DFT results

S on N's site with added H near the interface of Al2O3 on GaN(0001) (4.1 Å into the GaN from interface 1, the Ga face, (0001), of GaN against Al2O3) was studied in HISS (remark: one site in one model; its depth differs with its charge; not checked against measurements), where its passivation reaction energy relative to H$_2$ molecules, with the Fermi level at GaN midgap (negative if exothermic) equals 0.26 eV.